Simulation summary

[transition-state theory with Eckart tunneling on PW6B95-D3(BJ)//ωB97X-D3(BJ)] abstraction HfCl₄(g) + GeH₃(g) → HfCl₃(g) + GeH₃Cl(g) (remark: not checked against measurements; a lower saddle may exist; strong spin-orbit coupling is left out): log10 of the rate constant in cm³ molecule⁻¹ s⁻¹ (100 °C, high-pressure limit) = -22.6, log10 of the rate constant in cm³ molecule⁻¹ s⁻¹ (200 °C, high-pressure limit) = -20.6, log10 of the rate constant in cm³ molecule⁻¹ s⁻¹ (300 °C, high-pressure limit) = -19.3, log10 of the rate constant in cm³ molecule⁻¹ s⁻¹ (400 °C, high-pressure limit) = -18.3